{"formula": "Mn_Si substitutional defect at the Σ9 (221)/[11̄0] symmetric tilt GB in fluorite CoSi₂", "case": "0.79 solutes per nm² of boundary", "xc": "RPBE", "remark": "not checked against measurements", "segregation energy from the same sort of site in bulk CoSi₂ (negative if bound) at the most stable site [eV]": -0.92}